When the Σ3 (112)[11̄0] symmetric tilt CSL boundary in CsCl-type RhAl with Al substituted by Ag (substituting on the most compressed Al site, one solute atom per 0.87 nm²) is calculated with r2SCAN meta-GGA (remark: not checked against measurements), the ΔE_seg from a substitutional site in bulk RhAl (negative = attractive) is 0.18 eV.